Relaxed structures from a DFT study of these cases:
- an O vacancy with added F near the interface of SiO2 on 4H-SiC(11-20)
- an O vacancy near the interface of SiO2 on 4H-SiC(11-20)

They can include metastable forms and reference structures, such as a clean host or a free molecule. Learned potentials proposed many of the starting structures, and made any amorphous part.

A periodic cell (C80FH4O56Si106, charge -1), relaxed in r2SCAN:
247
Lattice="10.6618 0 0 0 10.0772 0 0.455 0.5969 26.1351" pbc="T T T"
C 8.094 2.111 0.516
Si 2.796 0.151 0.616
C 2.816 2.075 0.572
C 6.407 9.516 0.608
Si 8.107 0.209 0.71
Si 4.562 5.185 0.717
C 4.542 7.073 0.658
C 10.04 7.218 0.739
Si 6.333 7.62 0.66
Si 1.01 2.628 0.753
Si 6.32 2.721 0.762
C 0.922 4.526 0.772
C 6.328 4.592 0.808
Si 9.91 5.348 0.781
C 1.078 9.51 0.755
Si 1.166 7.665 0.887
Si 9.009 2.725 2.133
Si 5.437 0.145 2.159
Si 0.114 0.166 2.222
C 5.451 2.033 2.249
C 0.109 2.05 2.248
Si 3.685 2.663 2.179
C 3.673 4.547 2.234
C 7.258 7.103 2.219
Si 9.035 7.766 2.234
C 3.663 9.612 2.191
C 9.001 9.654 2.225
C 9.015 4.616 2.263
Si 1.899 5.156 2.285
Si 7.237 5.218 2.305
Si 3.708 7.707 2.25
C 1.971 7.027 2.369
Si 2.788 0.161 3.747
C 2.781 2.053 3.732
C 8.121 2.082 3.714
C 6.344 9.61 3.721
Si 8.115 0.189 3.759
Si 0.998 2.673 3.789
Si 6.338 2.676 3.78
C 1.003 4.555 3.812
C 6.336 4.566 3.807
Si 4.564 5.192 3.782
Si 9.896 5.206 3.807
C 4.598 7.093 3.774
C 9.901 7.109 3.782
Si 1.023 7.712 3.825
Si 6.366 7.725 3.767
C 1.014 9.602 3.76
Si 0.119 0.16 5.31
Si 5.45 0.159 5.287
C 0.114 2.051 5.318
C 5.449 2.052 5.309
Si 3.67 2.675 5.293
Si 9.002 2.685 5.294
C 3.672 4.566 5.312
C 9.004 4.573 5.328
Si 1.897 5.194 5.34
Si 7.227 5.2 5.338
C 1.906 7.091 5.346
C 7.238 7.097 5.31
Si 3.685 7.716 5.313
Si 9.009 7.726 5.322
C 3.674 9.605 5.289
C 8.998 9.617 5.298
Si 2.783 0.158 6.841
Si 8.112 0.163 6.846
C 2.779 2.053 6.829
C 8.11 2.058 6.834
C 4.568 7.091 6.843
C 1.004 9.606 6.848
C 6.335 9.606 6.83
Si 1.001 2.677 6.865
Si 6.332 2.678 6.857
C 1.005 4.565 6.867
C 6.337 4.567 6.863
Si 4.562 5.195 6.857
Si 9.892 5.199 6.868
C 9.896 7.097 6.855
Si 1.012 7.717 6.875
Si 6.343 7.718 6.853
C 5.443 2.053 8.388
C 10.771 2.054 8.401
Si 3.664 2.675 8.381
Si 8.995 2.68 8.394
C 3.671 4.564 8.385
C 9.002 4.568 8.393
Si 1.895 5.195 8.41
Si 7.225 5.197 8.408
C 1.9 7.092 8.402
C 7.23 7.093 8.387
Si 3.677 7.714 8.387
Si 9.005 7.718 8.4
C 3.667 9.602 8.376
C 8.996 9.608 8.381
Si 5.444 10.235 8.385
Si 10.772 10.238 8.396
C 2.768 2.047 9.905
C 8.102 2.053 9.928
Si 6.325 2.68 9.943
C 1.004 4.565 9.939
C 6.342 4.568 9.936
Si 4.565 5.19 9.931
Si 9.889 5.195 9.94
C 4.569 7.086 9.907
C 9.898 7.092 9.929
Si 1.009 7.716 9.943
Si 6.347 7.713 9.937
C 0.992 9.609 9.931
C 6.327 9.603 9.921
Si 2.772 10.232 9.924
Si 8.103 10.235 9.93
Si 0.993 2.679 9.957
Si 3.653 2.672 11.445
C 3.666 4.553 11.447
Si 3.681 7.701 11.445
C 5.427 2.05 11.47
C 10.756 2.067 11.511
Si 8.982 2.68 11.482
C 9.007 4.564 11.462
Si 1.9 5.195 11.485
Si 7.227 5.189 11.511
C 1.903 7.09 11.466
C 7.255 7.092 11.466
Si 9.023 7.717 11.482
C 3.655 9.593 11.457
C 8.985 9.607 11.46
Si 5.424 10.238 11.467
Si 10.759 10.246 11.482
C 2.727 2.03 12.933
C 4.623 7.027 12.913
C 8.068 2.032 13.013
Si 6.316 2.706 13.025
C 1.043 4.611 13.045
C 6.354 4.564 13.029
Si 4.584 5.144 12.994
Si 9.894 5.203 13.005
C 9.915 7.092 13.022
Si 1.038 7.726 13.024
Si 6.363 7.707 13
C 0.976 9.602 13.009
C 6.281 9.614 13.001
Si 2.742 10.23 12.995
Si 8.057 10.213 13.002
Si 1.004 2.715 13.069
Si 3.837 7.684 14.41
Si 3.563 2.626 14.464
Si 8.963 2.727 14.471
C 9.001 4.577 14.504
C 2.054 7.209 14.537
C 3.702 9.531 14.479
C 8.957 9.523 14.474
Si 10.664 10.193 14.508
C 10.712 2.004 14.578
C 5.356 2.077 14.551
C 3.676 4.511 14.556
Si 1.962 5.321 14.592
C 7.199 7.144 14.583
Si 8.979 7.655 14.568
Si 5.423 10.26 14.58
Si 7.147 5.254 14.849
H 8.474 9.921 15.375
H 2.894 2.103 15.669
O 5.593 2.812 15.803
Si 5.135 4.455 15.801
O 0.937 5.049 15.811
O 4.726 7.312 15.775
O 3.021 9.501 15.796
O 9.727 6.906 15.865
O 0.525 9.456 15.872
O 6.16 9.538 15.86
O 8.499 2.302 16.01
O 0.39 2.353 15.982
Si 9.97 5.269 15.957
Si 6.259 7.896 16.005
Si 1.759 8.412 15.954
F 7.636 5.317 16.507
Si 9.766 2.739 16.959
O 9.779 4.332 17.298
O 4.598 4.739 17.327
O 1.678 7.638 17.361
O 6.883 7.62 17.479
O 9.74 1.964 18.355
Si 4.636 4.331 18.87
Si 1.763 7.833 18.951
Si 7.184 8.21 18.952
O 8.637 8.946 19
O 4.037 2.86 19.135
O 3.344 8.078 19.233
O 5.902 9.16 19.253
O 6.162 4.344 19.383
O 0.668 8.958 19.381
O 3.723 10.48 19.604
O 3.772 5.332 19.795
O 1.431 6.506 19.827
Si 9.364 2.114 19.911
Si 4.422 9.083 19.884
Si 9.872 9.248 20.026
Si 3.349 1.834 20.149
O 7.814 2.469 20.148
O 1.754 2.057 20.186
O 7.239 7.138 20.158
O 9.736 0.689 20.546
Si 6.937 3.721 20.648
O 10.208 3.241 20.703
Si 2.521 5.715 20.735
Si 1.034 3.015 21.268
O 7.804 4.902 21.313
O 1.802 4.426 21.375
O 9.745 8.406 21.395
O 4.58 8.701 21.451
Si 7.215 6.375 21.577
O 3.775 1.912 21.708
O 5.916 3.281 21.801
O 3.072 6.602 21.981
O 5.693 6.389 22.145
Si 4.435 7.383 22.375
Si 5.032 2.25 22.642
O 1.043 2.327 22.751
O 8.133 7.004 22.752
Si 9 8.361 22.818
O 5.883 0.931 22.976
O 7.986 9.578 23.127
Si 7.175 0.66 23.91
O 8.067 2.019 23.927
O 4.414 7.87 23.915
O 4.527 2.907 24.02
O 10.035 3.759 24.033
O 10.141 8.286 23.969
Si 0.861 3.134 24.139
O 2.219 4.032 24.337
O 7.588 4.555 24.43
Si 8.639 3.296 24.739
Si 3.634 3.666 25.112
Si 3.957 8.339 25.378
Si 10.298 8.977 25.41
O 6.465 10.462 25.372
O 4.313 5.093 25.528
Si 7.761 5.789 25.499
O 7.442 7.413 25.464
O 0.965 9.95 25.527
O 3.863 9.979 25.477
O 9.145 10.111 25.526
O 0.761 2.446 25.611
H 6.006 2.879 25.732
O 9.372 5.644 25.675
O 2.466 7.736 25.702
H 1.903 5.523 26.038

A periodic cell (C80FH4O56Si106, net moment 1 μB), relaxed in r2SCAN:
247
Lattice="10.6618 0 0 0 10.0772 0 0.455 0.5969 26.1351" pbc="T T T"
C 8.1 2.121 0.519
Si 2.8 0.166 0.624
C 2.816 2.087 0.587
C 6.416 9.525 0.614
Si 8.115 0.218 0.712
Si 4.568 5.196 0.719
C 4.549 7.086 0.662
C 10.047 7.229 0.738
Si 6.341 7.63 0.664
Si 1.012 2.64 0.764
Si 6.325 2.731 0.765
C 0.927 4.536 0.776
C 6.333 4.603 0.814
Si 9.917 5.359 0.782
C 1.084 9.521 0.758
Si 1.174 7.676 0.884
Si 9.014 2.734 2.134
Si 0.12 0.176 2.224
Si 5.442 0.155 2.16
Si 3.691 2.674 2.184
C 3.679 4.557 2.238
C 7.265 7.112 2.222
Si 9.042 7.775 2.232
C 3.669 9.622 2.196
C 9.008 9.662 2.227
C 5.455 2.043 2.253
C 0.112 2.059 2.256
C 9.021 4.625 2.265
Si 1.905 5.166 2.286
Si 7.243 5.228 2.308
Si 3.714 7.717 2.251
C 1.977 7.037 2.369
Si 2.794 0.169 3.747
C 2.786 2.062 3.736
C 8.125 2.09 3.717
C 6.35 9.618 3.723
Si 8.12 0.197 3.757
Si 1.004 2.682 3.791
Si 6.343 2.684 3.78
C 1.009 4.563 3.815
C 6.341 4.574 3.812
Si 4.57 5.201 3.782
Si 9.902 5.215 3.805
C 4.604 7.101 3.776
C 9.908 7.117 3.783
Si 1.029 7.721 3.822
Si 6.372 7.734 3.765
C 1.02 9.611 3.763
Si 0.124 0.167 5.307
Si 5.455 0.166 5.284
C 0.119 2.058 5.321
C 5.454 2.059 5.311
Si 3.675 2.683 5.289
Si 9.007 2.692 5.29
C 3.679 4.573 5.317
C 9.009 4.579 5.33
Si 1.904 5.202 5.338
Si 7.233 5.207 5.338
C 1.913 7.098 5.347
C 7.244 7.104 5.311
Si 3.691 7.723 5.31
Si 9.015 7.733 5.317
C 3.68 9.612 5.291
C 9.004 9.624 5.298
Si 2.788 0.164 6.836
Si 8.117 0.169 6.84
C 2.784 2.058 6.827
C 8.115 2.063 6.834
C 4.574 7.097 6.844
Si 6.348 7.724 6.846
C 1.01 9.612 6.849
C 6.341 9.612 6.831
Si 1.006 2.683 6.86
Si 6.338 2.683 6.852
C 1.012 4.571 6.87
C 6.342 4.572 6.87
Si 4.567 5.202 6.857
Si 9.899 5.206 6.863
C 9.903 7.103 6.855
Si 1.018 7.724 6.87
C 5.446 2.057 8.387
C 10.774 2.059 8.401
Si 3.667 2.679 8.37
Si 9 2.684 8.384
C 3.677 4.568 8.393
C 9.007 4.572 8.393
Si 1.901 5.2 8.405
Si 7.233 5.203 8.405
C 1.906 7.097 8.401
C 7.237 7.097 8.385
Si 3.682 7.718 8.379
Si 9.011 7.723 8.39
C 3.672 9.606 8.376
C 9.001 9.612 8.381
Si 5.448 10.239 8.378
Si 10.778 10.243 8.39
C 2.771 2.05 9.893
C 8.104 2.056 9.922
Si 0.996 2.681 9.947
Si 6.33 2.678 9.932
C 1.012 4.568 9.944
C 6.344 4.567 9.949
Si 4.568 5.194 9.935
Si 9.897 5.2 9.927
C 4.576 7.087 9.905
C 9.905 7.096 9.926
Si 1.017 7.721 9.935
Si 6.35 7.718 9.92
C 0.998 9.613 9.933
C 6.332 9.607 9.921
Si 2.777 10.234 9.917
Si 8.108 10.238 9.92
Si 3.655 2.671 11.421
Si 3.689 7.699 11.436
C 5.428 2.055 11.463
C 10.749 2.07 11.509
Si 8.978 2.68 11.467
C 3.684 4.552 11.471
C 9.007 4.568 11.46
Si 1.915 5.199 11.48
Si 7.23 5.197 11.49
C 1.912 7.093 11.464
C 7.259 7.094 11.454
Si 9.032 7.725 11.466
C 3.664 9.588 11.455
C 8.988 9.612 11.459
Si 5.427 10.24 11.459
Si 10.765 10.248 11.477
C 2.722 2.013 12.877
C 4.629 7.023 12.912
C 8.051 2.036 13.005
Si 6.284 2.666 13.03
C 1.052 4.609 13.038
Si 4.561 5.145 13.044
Si 9.934 5.217 12.964
C 9.935 7.101 13.01
Si 1.056 7.734 13.015
Si 6.36 7.729 12.965
C 0.981 9.608 13.012
C 6.286 9.622 13.002
Si 2.749 10.216 12.986
Si 8.065 10.216 12.994
Si 1.003 2.71 13.055
C 6.345 4.552 13.077
Si 8.957 2.712 14.448
Si 3.845 7.668 14.414
Si 3.47 2.533 14.454
C 9.04 4.592 14.473
Si 7.312 5.283 14.513
C 7.237 7.14 14.514
C 2.055 7.198 14.537
Si 9.002 7.688 14.536
C 3.709 9.515 14.488
C 8.972 9.544 14.474
Si 10.684 10.205 14.518
C 10.707 2.023 14.585
C 5.322 2.055 14.577
C 3.628 4.475 14.591
Si 1.943 5.316 14.584
Si 5.435 10.224 14.603
H 8.482 9.924 15.379
H 2.632 1.904 15.498
O 5.75 2.863 15.727
O 4.758 7.246 15.742
O 0.938 5.052 15.835
O 3.052 9.458 15.819
Si 9.995 5.3 15.924
O 9.675 6.909 15.864
O 0.547 9.455 15.873
O 6.188 9.461 15.855
O 8.453 2.309 15.973
O 0.329 2.423 15.994
F 6.752 5.027 16.005
Si 6.284 7.815 15.99
Si 1.769 8.393 15.966
Si 4.495 3.902 16.159
Si 9.676 2.787 16.949
O 9.583 4.407 17.226
O 6.952 7.482 17.437
O 1.657 7.594 17.357
O 4.59 4.812 17.486
O 9.668 2.052 18.354
Si 7.198 8.115 18.924
Si 4.652 4.384 19.044
Si 1.75 7.818 18.95
O 8.632 8.885 18.975
O 3.316 8.125 19.203
O 5.898 9.049 19.164
O 4.011 2.932 19.262
O 6.202 4.347 19.448
O 0.647 8.935 19.353
O 3.842 10.523 19.584
O 1.449 6.497 19.848
Si 9.351 2.118 19.933
O 3.837 5.427 19.942
Si 4.441 9.073 19.853
Si 9.855 9.219 20.008
Si 3.36 1.814 20.209
O 1.76 2.004 20.221
O 7.809 2.451 20.233
O 7.251 7.071 20.151
O 9.731 0.67 20.49
O 10.226 3.229 20.71
Si 6.943 3.707 20.734
Si 2.515 5.742 20.816
Si 1.047 2.993 21.288
O 1.824 4.406 21.38
O 7.804 4.883 21.405
O 9.741 8.4 21.387
O 4.593 8.688 21.416
Si 7.21 6.366 21.609
O 3.754 1.849 21.772
O 5.862 3.276 21.828
O 3.033 6.648 22.058
O 5.681 6.395 22.157
Si 4.434 7.405 22.391
Si 5.018 2.221 22.687
O 1.042 2.32 22.771
O 8.125 7.027 22.764
Si 9.009 8.372 22.821
O 5.897 0.917 22.988
O 8.012 9.601 23.121
Si 7.195 0.666 23.922
O 8.069 2.036 23.928
O 4.444 7.921 23.917
O 10.041 3.769 24.036
O 10.155 8.297 23.965
O 4.524 2.885 24.059
Si 0.863 3.14 24.154
O 2.223 4.035 24.341
O 7.59 4.567 24.436
Si 8.644 3.31 24.745
Si 3.632 3.673 25.13
Si 3.97 8.363 25.384
Si 10.306 8.988 25.409
O 6.477 10.468 25.378
O 4.317 5.101 25.531
Si 7.766 5.8 25.505
O 7.45 7.424 25.469
O 0.971 9.963 25.53
O 3.873 10.002 25.485
O 9.15 10.121 25.526
O 0.761 2.456 25.625
H 6.012 2.887 25.737
O 9.377 5.652 25.678
O 2.479 7.752 25.7
H 1.909 5.532 26.041

A periodic cell (C80FH4O56Si106, charge -1), relaxed in r2SCAN:
247
Lattice="10.6618 0 0 0 10.0772 0 0.455 0.5969 26.1351" pbc="T T T"
C 8.084 2.111 0.519
Si 2.788 0.154 0.611
C 2.801 2.081 0.584
C 4.535 7.078 0.647
C 6.399 9.513 0.622
Si 8.098 0.209 0.711
Si 4.558 5.191 0.718
C 10.032 7.222 0.728
Si 6.329 7.619 0.662
Si 0.999 2.633 0.763
Si 6.312 2.723 0.768
C 0.916 4.53 0.776
C 6.323 4.595 0.81
Si 9.904 5.351 0.778
C 1.069 9.514 0.751
Si 1.158 7.668 0.88
Si 9.002 2.727 2.133
Si 5.431 0.146 2.164
Si 0.108 0.169 2.221
Si 3.679 2.667 2.184
C 3.67 4.551 2.233
C 7.255 7.103 2.218
Si 3.703 7.712 2.242
Si 9.03 7.769 2.228
C 3.657 9.616 2.186
C 8.996 9.656 2.224
C 5.443 2.035 2.254
C 0.1 2.052 2.253
C 9.011 4.618 2.26
Si 1.896 5.161 2.284
Si 7.233 5.22 2.305
C 1.966 7.032 2.362
Si 2.785 0.164 3.745
C 2.777 2.056 3.735
C 8.117 2.084 3.715
C 6.341 9.612 3.722
Si 8.112 0.191 3.758
Si 0.996 2.676 3.791
Si 6.334 2.678 3.782
C 1.001 4.558 3.81
C 6.333 4.568 3.807
Si 4.562 5.196 3.778
Si 9.895 5.209 3.802
C 4.596 7.097 3.766
C 9.9 7.111 3.775
Si 1.021 7.716 3.82
Si 6.364 7.728 3.764
C 1.011 9.606 3.757
Si 0.119 0.163 5.308
Si 5.45 0.162 5.287
C 0.114 2.054 5.318
C 5.449 2.055 5.311
Si 3.669 2.678 5.294
Si 9.002 2.688 5.292
C 3.673 4.569 5.307
C 9.004 4.576 5.323
Si 1.898 5.197 5.335
Si 7.227 5.203 5.334
C 1.907 7.094 5.34
C 7.238 7.099 5.305
Si 3.685 7.72 5.307
Si 9.01 7.729 5.315
C 3.673 9.609 5.286
C 8.999 9.62 5.295
Si 2.786 0.162 6.84
Si 8.115 0.166 6.843
C 2.782 2.056 6.832
C 8.113 2.06 6.832
Si 4.563 5.199 6.85
C 4.571 7.095 6.835
C 9.9 7.1 6.848
Si 6.345 7.721 6.846
C 1.007 9.609 6.844
C 6.338 9.609 6.828
Si 1.004 2.68 6.863
Si 6.335 2.681 6.857
C 1.008 4.569 6.861
C 6.339 4.57 6.858
Si 9.896 5.203 6.861
Si 1.015 7.721 6.869
C 5.448 2.055 8.389
C 10.778 2.058 8.4
Si 3.669 2.68 8.386
Si 9.002 2.682 8.388
C 3.675 4.568 8.373
C 9.006 4.57 8.385
Si 1.901 5.199 8.402
Si 7.23 5.2 8.399
C 1.905 7.096 8.394
C 7.236 7.096 8.378
Si 3.682 7.718 8.38
Si 9.011 7.721 8.392
C 3.672 9.607 8.374
C 9.002 9.61 8.376
Si 5.448 10.238 8.383
Si 10.78 10.241 8.394
C 2.78 2.051 9.914
C 8.114 2.055 9.923
Si 6.335 2.68 9.942
C 1.012 4.569 9.929
C 6.343 4.568 9.925
Si 4.565 5.194 9.921
Si 9.899 5.198 9.927
C 4.576 7.092 9.896
C 9.907 7.095 9.92
Si 1.019 7.72 9.938
Si 6.35 7.717 9.923
C 1.002 9.612 9.927
C 6.336 9.607 9.916
Si 2.781 10.238 9.927
Si 8.113 10.238 9.923
Si 1.007 2.683 9.955
C 3.684 4.56 11.429
C 9.006 4.566 11.448
C 7.264 7.092 11.448
Si 3.689 7.708 11.439
C 5.442 2.052 11.475
C 10.779 2.072 11.512
Si 3.664 2.682 11.465
Si 9.003 2.68 11.47
Si 1.914 5.196 11.476
Si 7.231 5.194 11.475
C 1.913 7.096 11.459
Si 9.033 7.722 11.468
C 3.665 9.6 11.459
C 8.999 9.611 11.453
Si 5.432 10.238 11.463
Si 10.777 10.252 11.479
C 4.631 7.035 12.897
C 2.781 2.044 12.982
C 8.085 2.031 12.999
Si 6.325 2.683 13.029
C 1.032 4.617 13.021
C 6.347 4.557 13.004
Si 4.548 5.149 13.029
Si 9.917 5.211 12.97
C 9.927 7.098 13.008
Si 1.057 7.738 13.018
Si 6.359 7.708 12.97
C 0.993 9.614 13.005
C 6.298 9.606 12.993
Si 2.768 10.247 13.014
Si 8.071 10.209 12.991
Si 1.051 2.724 13.07
Si 9.003 2.708 14.44
Si 3.845 7.657 14.412
Si 3.624 2.75 14.531
C 3.654 4.57 14.489
C 9.018 4.583 14.491
C 7.215 7.104 14.546
C 2.051 7.221 14.53
Si 8.989 7.659 14.543
C 3.719 9.512 14.489
C 8.97 9.523 14.468
Si 10.683 10.2 14.502
C 10.748 2.016 14.568
C 5.401 2.06 14.582
Si 7.194 5.208 14.572
Si 2.012 5.323 14.554
Si 5.438 10.231 14.579
H 8.485 9.917 15.369
H 2.959 2.187 15.726
O 0.977 5.054 15.786
O 4.742 7.289 15.767
O 3.04 9.491 15.81
O 6.205 9.485 15.844
O 5.845 2.6 15.855
Si 10.041 5.285 15.903
O 9.689 6.894 15.865
O 0.538 9.465 15.867
O 8.545 2.267 15.967
O 0.408 2.393 15.972
Si 6.267 7.84 15.974
Si 1.769 8.413 15.953
Si 6.053 4.14 16.366
Si 9.769 2.771 16.932
O 9.719 4.385 17.226
O 4.851 4.709 17.335
O 6.939 7.443 17.413
O 1.641 7.648 17.37
F 7.175 3.933 17.497
O 9.761 2.027 18.34
Si 4.529 4.409 18.879
Si 7.138 8.114 18.884
O 8.539 8.932 18.947
O 3.788 2.989 19.033
Si 1.637 7.93 18.952
O 5.806 9.001 19.079
O 3.164 8.311 19.288
O 0.523 9.054 19.296
O 3.576 5.517 19.554
O 4.005 0.56 19.702
O 5.871 4.385 19.755
Si 9.306 2.163 19.876
O 1.297 6.643 19.889
Si 4.415 9.117 19.874
O 7.764 2.576 20.046
Si 9.744 9.284 19.986
Si 3.36 1.925 20.147
O 7.207 7.115 20.145
O 1.749 1.934 20.264
O 9.558 0.714 20.509
O 10.198 3.221 20.707
Si 2.432 5.778 20.664
Si 6.926 3.743 20.764
O 1.79 4.42 21.246
Si 1.029 2.993 21.255
O 7.859 4.934 21.304
O 9.68 8.446 21.363
O 4.633 8.656 21.41
Si 7.212 6.379 21.579
O 3.854 2.208 21.659
O 3.075 6.578 21.927
O 6.178 3.226 22.076
O 5.693 6.356 22.16
Si 4.432 7.357 22.352
Si 5.063 2.281 22.704
O 1.056 2.359 22.758
O 8.117 7.027 22.752
Si 8.973 8.389 22.806
O 5.782 0.874 23.021
O 7.943 9.587 23.127
Si 7.115 0.644 23.922
O 4.376 7.865 23.887
O 10.13 8.319 23.942
O 8.009 2.002 23.951
O 10.003 3.732 24.026
O 4.499 2.887 24.077
Si 0.844 3.15 24.148
O 2.198 4.057 24.346
O 7.575 4.557 24.434
Si 8.606 3.282 24.74
Si 3.606 3.681 25.134
Si 3.945 8.339 25.361
Si 10.289 8.985 25.399
O 6.433 10.441 25.392
O 4.299 5.104 25.532
Si 7.759 5.789 25.501
O 7.441 7.414 25.467
O 0.954 9.958 25.523
O 3.844 9.978 25.468
O 9.131 10.111 25.526
O 0.752 2.458 25.616
H 5.999 2.88 25.74
O 9.371 5.644 25.668
O 2.455 7.736 25.695
H 1.895 5.527 26.041

A periodic cell (C80FH4O56Si106, net moment 1 μB), relaxed in r2SCAN:
247
Lattice="10.6618 0 0 0 10.0772 0 0.455 0.5969 26.1351" pbc="T T T"
C 8.079 2.115 0.518
Si 2.783 0.158 0.607
C 2.796 2.086 0.584
C 4.529 7.083 0.644
C 6.393 9.517 0.618
Si 8.093 0.214 0.706
Si 4.554 5.196 0.716
C 10.026 7.227 0.726
Si 6.323 7.624 0.658
C 1.064 9.518 0.749
Si 0.994 2.638 0.761
Si 6.308 2.727 0.766
C 0.911 4.536 0.777
C 6.319 4.599 0.81
Si 9.9 5.356 0.775
Si 1.151 7.673 0.877
Si 8.997 2.732 2.129
Si 0.103 0.174 2.217
Si 5.426 0.152 2.16
Si 3.675 2.673 2.181
C 3.665 4.557 2.234
C 7.248 7.109 2.218
Si 3.697 7.717 2.238
Si 9.024 7.774 2.224
C 3.652 9.621 2.186
C 8.99 9.661 2.222
C 5.439 2.041 2.255
C 0.096 2.058 2.254
C 9.006 4.623 2.26
Si 1.891 5.167 2.282
Si 7.229 5.226 2.303
C 1.96 7.037 2.362
Si 2.78 0.17 3.741
C 2.773 2.062 3.738
C 8.113 2.09 3.716
C 6.336 9.618 3.723
Si 8.107 0.197 3.754
Si 0.991 2.682 3.788
Si 6.33 2.684 3.779
C 0.997 4.564 3.811
C 6.329 4.574 3.808
Si 4.557 5.202 3.775
Si 9.89 5.215 3.798
C 4.59 7.102 3.766
C 9.894 7.117 3.775
Si 1.015 7.722 3.815
Si 6.358 7.734 3.76
C 1.006 9.612 3.757
Si 0.114 0.169 5.303
Si 5.445 0.168 5.283
C 0.11 2.06 5.321
C 5.445 2.061 5.314
Si 3.666 2.684 5.291
Si 8.998 2.694 5.288
C 3.668 4.575 5.311
C 8.999 4.582 5.325
Si 1.893 5.204 5.332
Si 7.223 5.209 5.331
C 1.902 7.1 5.341
C 7.233 7.106 5.307
Si 3.679 7.726 5.302
Si 9.004 7.735 5.311
C 3.669 9.615 5.287
C 8.994 9.626 5.296
Si 2.781 0.168 6.835
Si 8.11 0.173 6.838
C 2.779 2.063 6.837
C 8.109 2.067 6.836
Si 4.56 5.206 6.847
C 4.565 7.102 6.837
C 9.894 7.107 6.85
Si 6.34 7.728 6.842
C 1.003 9.616 6.846
C 6.333 9.616 6.831
Si 1 2.687 6.859
Si 6.331 2.687 6.853
C 1.004 4.575 6.864
C 6.335 4.576 6.863
Si 9.891 5.21 6.857
Si 1.01 7.728 6.864
C 5.445 2.062 8.395
C 10.775 2.065 8.404
Si 3.666 2.685 8.383
Si 8.999 2.689 8.384
C 3.671 4.574 8.382
C 9.002 4.577 8.389
Si 1.895 5.207 8.396
Si 7.227 5.207 8.395
C 1.9 7.103 8.396
C 7.231 7.102 8.382
Si 3.676 7.726 8.373
Si 9.006 7.729 8.386
C 3.667 9.615 8.377
C 8.998 9.618 8.379
Si 5.445 10.244 8.378
Si 10.775 10.249 8.388
C 2.777 2.059 9.924
C 8.111 2.062 9.928
Si 6.333 2.684 9.939
C 1.008 4.577 9.933
C 6.34 4.574 9.935
Si 4.565 5.204 9.913
Si 9.894 5.207 9.922
C 4.571 7.099 9.899
C 9.902 7.102 9.923
Si 1.012 7.73 9.929
Si 6.347 7.725 9.919
C 0.998 9.621 9.929
C 6.332 9.614 9.921
Si 2.776 10.244 9.921
Si 8.11 10.244 9.92
Si 1.002 2.69 9.951
C 3.674 4.563 11.439
Si 3.682 7.72 11.428
C 5.439 2.057 11.484
C 10.777 2.08 11.518
Si 3.664 2.68 11.463
Si 8.998 2.686 11.469
C 9.006 4.572 11.455
Si 1.904 5.212 11.464
Si 7.234 5.202 11.473
C 1.907 7.107 11.46
C 7.26 7.098 11.453
Si 9.03 7.732 11.465
C 3.661 9.61 11.463
C 8.995 9.619 11.456
Si 5.432 10.241 11.462
Si 10.772 10.26 11.473
C 4.628 7.047 12.895
C 8.083 2.038 13.006
C 2.776 2.054 12.994
Si 6.325 2.679 13.03
C 1.031 4.625 13.02
C 6.346 4.559 13.022
Si 4.579 5.18 12.974
Si 9.905 5.226 12.972
C 9.922 7.109 13.016
Si 6.365 7.714 12.971
Si 1.045 7.755 13.009
C 0.987 9.627 13.007
C 6.298 9.609 12.997
Si 2.762 10.244 13.011
Si 8.073 10.214 12.993
Si 1.037 2.725 13.072
Si 9.003 2.712 14.444
C 3.558 4.527 14.393
Si 3.835 7.676 14.402
C 9.021 4.589 14.497
Si 1.922 5.372 14.546
C 2.043 7.239 14.531
C 3.716 9.523 14.491
C 8.964 9.532 14.477
Si 10.678 10.208 14.508
C 10.747 2.024 14.574
C 5.409 2.053 14.594
Si 3.622 2.667 14.555
Si 7.21 5.209 14.583
C 7.21 7.101 14.552
Si 8.983 7.669 14.552
Si 5.446 10.216 14.582
H 8.48 9.926 15.378
O 4.728 7.243 15.739
H 2.961 2.187 15.781
O 0.959 5.07 15.806
O 3.05 9.493 15.815
O 5.843 2.594 15.87
Si 10.017 5.296 15.925
O 9.677 6.903 15.876
O 0.543 9.482 15.871
O 6.182 9.459 15.852
O 8.544 2.276 15.969
O 0.407 2.408 15.973
Si 6.253 7.814 15.983
Si 1.768 8.428 15.97
Si 6.152 4.093 16.43
Si 9.768 2.77 16.947
O 9.708 4.387 17.236
O 4.888 4.672 17.304
O 6.921 7.406 17.414
O 1.645 7.647 17.369
F 7.23 3.862 17.573
O 9.756 2.022 18.345
Si 4.52 4.397 18.865
Si 7.117 8.099 18.887
O 8.513 8.925 18.936
O 3.756 2.99 18.998
Si 1.619 7.934 18.958
O 5.776 8.975 19.045
O 3.134 8.346 19.296
O 0.487 9.041 19.274
O 3.57 5.528 19.501
O 4.042 0.577 19.702
O 5.854 4.359 19.746
Si 9.301 2.155 19.888
O 1.291 6.635 19.875
Si 4.409 9.122 19.876
Si 9.717 9.272 19.983
Si 3.362 1.929 20.139
O 7.76 2.574 20.05
O 7.186 7.112 20.15
O 1.752 1.911 20.264
O 9.541 0.701 20.506
Si 2.436 5.771 20.638
O 10.204 3.21 20.706
Si 6.92 3.74 20.768
O 1.808 4.403 21.207
Si 1.038 2.982 21.251
O 7.854 4.938 21.285
O 9.659 8.432 21.355
O 4.64 8.649 21.402
O 3.862 2.243 21.64
Si 7.206 6.375 21.588
O 3.081 6.569 21.898
O 6.181 3.239 22.087
O 5.687 6.346 22.166
Si 4.429 7.351 22.348
Si 5.06 2.291 22.704
O 1.065 2.364 22.757
O 8.11 7.021 22.758
Si 8.962 8.388 22.808
O 5.774 0.881 23.014
O 7.931 9.586 23.122
Si 7.105 0.646 23.919
O 8.001 2.002 23.95
O 4.359 7.864 23.88
O 10.125 8.325 23.937
O 9.997 3.729 24.018
O 4.487 2.89 24.075
Si 0.84 3.154 24.147
O 2.191 4.066 24.346
O 7.57 4.559 24.433
Si 8.601 3.283 24.735
Si 3.599 3.687 25.133
Si 3.937 8.341 25.357
Si 10.283 8.99 25.395
O 6.425 10.442 25.389
O 4.295 5.109 25.531
Si 7.755 5.792 25.499
O 7.438 7.417 25.466
O 0.949 9.963 25.522
O 3.837 9.981 25.465
O 9.125 10.115 25.523
O 0.746 2.463 25.617
H 5.992 2.881 25.74
O 9.368 5.644 25.666
O 2.448 7.738 25.695
H 1.892 5.532 26.042
